formula  case  theory  remark  photon energy at which the O K-edge absorption cross section first reaches 0.25 Mb [eV]  spectral centroid Ec of the oxygen K-edge absorption in the range 528 to 548 eV [eV]  energy position of peak 1 of 3 in the O K-edge X-ray absorption near-edge structure [eV]  energy position of oxygen K-edge XANES peak 2 of 3 [eV]  energy position of peak 3 of 3 in the O K-edge absorption spectrum [eV]
a-InGaZnO₄ at a low density of 5.53 g/cm³  O atom (neighbours Ga at 1.83 Å (which has 5 O), Zn at 1.90 Å (4 O), Zn at 1.91 Å (4 O)), pristine, quenched model 7, 1 eV broadening, energies calibrated against the measured ZnO peak  r2SCAN with half a core hole  such values missed their lab check; a learned potential made the glass  532.32  539.17  534.8  536.6  541.5